Q: What does optB88-vdW give for AsSeCl (P2$_{1}$/m, no. 11)?
A: The electron effective mass is 0.30 electron masses.